First-principles data

| Crystal | System | Method | Remark | Hill-averaged bulk modulus [GPa] | Shear modulus G (VRH) [GPa] |
|---|---|---|---|---|---|
| P42/nmc-phase ZrO2 whose cation sites are 12.5% Al and whose anion sites are 6.25% F | 0 GPa, Zr28Al4O60F4 quasirandom supercell, single configuration | r²SCAN+rVV10 | not checked against measurements; the tetragonal cell is distorted, and is tetragonal only on average | 192 | 62 |
| 6.25 cat.% Y + 3.12 cat.% Si co-doped tetragonal HfO2 (P42/nmc) with compensating O vacancies on 1.56% of O sites | 0 GPa, Hf29Y2SiO63 quasirandom supercell, single configuration | r²SCAN+rVV10 | not checked against measurements | 204 | 66 |
| HfO2, tetragonal, S.G. P42/nmc, 6.25% of cation sites occupied by Sn | 0 GPa, Hf30Sn2O64 quasirandom supercell, single configuration | r²SCAN+rVV10 | not checked against measurements | 165 | 50 |
| ZrO2:In (Pca2₁, 6.25% cation-site substitution, 1.56% of O sites vacant for charge balance) | 0 GPa, Zr30In2O63 quasirandom supercell, single configuration | HSE06 | not checked against measurements | 205 | 100 |
| monoclinic (P21/c) HfO2 with Al on 6.25% of the cation sites and F on 3.12% of the anion sites | stress-free, one quasi-random Hf30Al2O62F2 cell | r²SCAN+rVV10 | not checked against measurements | 207 | 95 |
| Hf0.5Zr0.5O2 in the polar orthorhombic Pca2_1 structure with La replacing 6.25% and Ga replacing 6.25% of the cations, charge-balanced by vacancies on 3.12% of the O sites | 0 GPa, Hf14Zr14La2Ga2O62 quasirandom supercell, single configuration | PBEsol | not checked against measurements | 190 | 88 |
| polar Pca2₁ orthorhombic HfO2 | cell relaxed to zero stress | r2SCAN | not checked against measurements | 223 | 119 |
| t-phase HfO2 (P42/nmc) with 6.25% Ba (cation-site basis) and 3.12% compensating O vacancies (O-site basis) | 0 GPa, Hf30Ba2O62 quasirandom supercell, single configuration | r²SCAN+rVV10 | not checked against measurements; the tetragonal cell is distorted, and is tetragonal only on average | 211 | 85 |
| Pca2₁ Hf0.5Zr0.5O2 with 6.25% Ce on the cation sites | 0 GPa, Hf15Zr15Ce2O64 quasirandom supercell, single configuration | LDA | not checked against measurements | 229 | 110 |
| polar orthorhombic (Pca21) HfO2 with Ba on 3.12% of the cation sites and Nb on 6.25% of the cation sites | stress-free, one quasi-random Hf29Nb2BaO64 cell | HSE06 | not checked against measurements | 198 | 107 |
| Hf0.5Zr0.5O2:Ba (Pca2₁, 6.25% cation-site substitution, 3.12% of O sites vacant for charge balance) | 0 GPa, Hf15Zr15Ba2O62 quasirandom supercell, single configuration | PBEsol | not checked against measurements | 181 | 92 |
| HfO2 in the polar orthorhombic Pca2_1 structure with Y replacing 3.12% and Gd replacing 3.12% of the cations, charge-balanced by vacancies on 1.56% of the O sites | 0 GPa, Hf30YGdO63 quasirandom supercell, single configuration | LDA | not checked against measurements | 228 | 110 |
| HfO2 in the polar orthorhombic Pca2_1 structure with La replacing 12.5% and Ti replacing 6.25% of the cations, charge-balanced by vacancies on 3.12% of the O sites | 0 GPa, Hf26La4Ti2O62 quasirandom supercell, single configuration | PBEsol | not checked against measurements; the polar phase is strongly distorted; uncertain, as one strain is very soft | 166 | 62 |
| polar orthorhombic (Pca21) HfO2 with La on 3.12% of the cation sites and Nb on 3.12% of the cation sites | 0 GPa, Hf30LaNbO64 quasirandom supercell, single configuration | r²SCAN+rVV10 | not checked against measurements | 219 | 115 |
| HfO2:Mn (Pca2₁, 6.25% cation-site substitution, 3.12% of O sites vacant for charge balance) | 0 GPa, Hf30Mn2O62 quasirandom supercell, single configuration | PBEsol | not checked against measurements | 203 | 98 |
| polar orthorhombic (Pca21) Hf0.5Zr0.5O2 with N on 6.25% of the anion sites and compensating vacancies on 3.12% of the O sites | stress-free, one quasi-random Hf16Zr16O58N4 cell | r2SCAN | not checked against measurements | 214 | 101 |
| (Ca, Mo) co-doped monoclinic HfO2 (P21/c) with 6.25% Ca and 6.25% Mo on the cation sites | 0 GPa, Hf28Ca2Mo2O64 quasirandom supercell, single configuration | r²SCAN+rVV10 | not checked against measurements | 168 | 94 |
| monoclinic P21/c Hf0.5Zr0.5O2 with 9.38% cation-site Ba doping and 4.69% of O sites vacant for charge compensation | 0 GPa, Zr15Hf14Ba3O61 quasirandom supercell, single configuration | r²SCAN+rVV10 | not checked against measurements | 165 | 78 |
| monoclinic (P21/c) HfO2 with Sc on 6.25% of the cation sites and compensating vacancies on 1.56% of the O sites | stress-free, one quasi-random Hf30Sc2O63 cell | r²SCAN+rVV10 | not checked against measurements | 196 | 101 |
| (In, Ta) co-doped monoclinic HfO2 (P21/c) with 6.25% In and 6.25% Ta on the cation sites | 0 GPa, Hf28In2Ta2O64 quasirandom supercell, single configuration | r²SCAN+rVV10 | not checked against measurements | 186 | 100 |
| Hf0.5Zr0.5O2 in the polar orthorhombic Pca2_1 structure with La replacing 6.25% and Sc replacing 6.25% of the cations, charge-balanced by vacancies on 3.12% of the O sites | 0 GPa, Hf14Zr14La2Sc2O62 quasirandom supercell, single configuration | r2SCAN | not checked against measurements; the polar phase is strongly distorted | 196 | 85 |
| monoclinic (P21/c) Hf0.5Zr0.5O2 with Gd on 3.12% of the cation sites, Ga on 3.12% of the cation sites and compensating vacancies on 1.56% of the O sites | stress-free, one quasi-random Hf15Zr15GdGaO63 cell | r²SCAN+rVV10 | not checked against measurements | 171 | 90 |
| polar orthorhombic (Pca21) Hf0.5Zr0.5O2 with N on 1.56% of the anion sites and F on 1.56% of the anion sites | 0 GPa, Hf16Zr16O62NF quasirandom supercell, single configuration | HSE06 | not checked against measurements | 216 | 113 |
| 3.12 cat.% La + 3.12 cat.% Gd co-doped tetragonal HfO2 (P42/nmc) with compensating O vacancies on 1.56% of O sites | 0 GPa, Hf30LaGdO63 quasirandom supercell, single configuration | r²SCAN+rVV10 | not checked against measurements; the tetragonal cell is distorted, and is tetragonal only on average | 153 | 43 |
| Pca2₁ ZrO2 with 18.8% Ti on the cation sites | 0 GPa, Zr26Ti6O64 quasirandom supercell, single configuration | HSE06 | not checked against measurements; uncertain, as one strain is very soft | 118 | 69 |
| polar orthorhombic (Pca21) ZrO2 with In on 6.25% of the cation sites and Ta on 6.25% of the cation sites | 0 GPa, Zr28In2Ta2O64 quasirandom supercell, single configuration | HSE06 | not checked against measurements | 197 | 104 |
| Hf0.75Zr0.25O2:La (Pca2₁, 12.5% cation-site substitution, 3.12% of O sites vacant for charge balance) | 0 GPa, Hf21Zr7La4O62 quasirandom supercell, single configuration | r2SCAN | not checked against measurements; uncertain, as one strain is very soft | 195 | 61 |
| tetragonal (P42/nmc) ZrO2 with Mg on 6.25% of the cation sites and compensating vacancies on 3.12% of the O sites | stress-free, one quasi-random Zr30Mg2O62 cell | r²SCAN+rVV10 | not checked against measurements | 149 | 55 |
| ZrO2:Fe (Pca2₁, 12.5% cation-site substitution, 3.12% of O sites vacant for charge balance) | 0 GPa, Zr28Fe4O62 quasirandom supercell, single configuration | HSE06 | not checked against measurements; the polar phase is strongly distorted | 179 | 81 |
| monoclinic P21/c ZrO2 doped with 3.12% Si on the cation sites | 0 GPa, Zr31SiO64 quasirandom supercell, single configuration | r²SCAN+rVV10 | not checked against measurements | 198 | 83 |
| HfO2 in the polar orthorhombic Pca2_1 structure with Al replacing 12.5% and Ce replacing 6.25% of the cations, charge-balanced by vacancies on 3.12% of the O sites | 0 GPa, Hf26Al4Ce2O62 quasirandom supercell, single configuration | r²SCAN+rVV10 | not checked against measurements; uncertain, as one strain is very soft | 189 | 78 |
| polar orthorhombic (Pca21) ZrO2 with Ba on 6.25% of the cation sites and W on 6.25% of the cation sites | 0 GPa, Zr28Ba2W2O64 quasirandom supercell, single configuration | r2SCAN | not checked against measurements; the polar phase is strongly distorted; uncertain, as one strain is very soft | 142 | 62 |